Calculated properties

crystal	case	theory	remark	result
a free-standing (100) film of 8 cation layers cut from polar orthorhombic (Pca21) HfO2	polar axis c, with 2 H2O taken up on each face per 25 Å² cell	r2SCAN on r2SCAN+rVV10 geometries	not checked against measurements	energy measured from the monoclinic (P21/c) bulk and a reservoir of free H2O at 0 K 41.7 meV per cation; total energy of the corresponding bulk phase relative to the bulk m-phase (P21/c) 61.7 meV per cation
unsupported 8-cation-layer Hf0.5Zr0.5O2 (-111) slab cleaved from the monoclinic P21/c phase	alternating Hf and Zr planes, 4 H2O adsorbed per 44 Å² cell on each surface	LDA on r2SCAN+rVV10 geometries	not checked against measurements	energy measured from the monoclinic (P21/c) bulk and a reservoir of free H2O at 0 K -143.1 meV per cation
freestanding (110)-oriented ZrO2 thin film 8 cation layers thick, cut from the ferroelectric orthorhombic Pca2_1 phase	polar axis along c, 2 H2O adsorbed on each surface per 37 Å² cell	PBEsol on r2SCAN+rVV10 geometries	not checked against measurements	energy measured from the monoclinic (P21/c) bulk and a reservoir of free H2O at 0 K 72.8 meV per cation; total energy of the corresponding bulk phase relative to the bulk m-phase (P21/c) 52.3 meV per cation